Calculated properties

1. PdIn (P63/mmc, #194): DFT-r2SCAN DOS within ~0.2 eV of E_F 0.331 states/eV per atom, average band velocity magnitude at E_F 9.784 10⁵ m/s
2. ordered Ga0.5Al0.5N (I-42d, #122), -2.25% biaxial strain in the (001) plane: DFT-HSE06 theoretical direct band gap 4.425 eV, energy relative to the unstrained structure 10.86 meV per atom, mean biaxial stress (tension positive) -7.178 GPa
3. AlK2F5 (P4/mmm, #123): PET-MAD-S 1.6+D3(BJ) (machine-learned potential) E_f -3.57 eV per atom
4. Ru3Ta2La (P4/mmm, #123): PET-OMAD-S (machine-learned potential) K_0 170 GPa
5. MgCdSn2Sb4 (I-4): B3PW91 theoretical band gap 0.80 eV
6. Mo4W3Al (Pmmm): optB86b-vdW DOS within ~0.2 eV of E_F 0.795 states/eV per atom
7. ordered MoSi0.5Ge1.5 (Cm, #8): DFT-PBEsol softest optical mode frequency at q = 0 (negative if unstable) 156.3 cm-1, λ_e-ph 0.125, electronic mean free path at T = 300 K 18.99 nm
8. ZrHf2SSe5 (P3m1): DFT-HSE06 theoretical band gap 1.12 eV
9. SrGeN2 (I-42d, #122): WC softest optical mode frequency at q = 0 (negative if unstable) 134.5 cm-1
10. BeCd3STe3 (R3m): DFT-HSE06 theoretical band gap 1.22 eV
11. Zr2MoAu (Fm-3m), +1% biaxial strain in the (001) plane: MS-PBEl mean atomic volume 19.1 Å3/atom
12. MgSe (R3m, #160), -0.8% uniaxial strain along [1-100]: DFT-PBEsol (remark: without LO-TO splitting) highest optical phonon frequency at Γ 309 cm-1